Simulation summary

r2SCAN + SOC predicts that C13H17NO2S (P-1) has an electronic band gap at the r2SCAN+SOC level of 3.31 eV.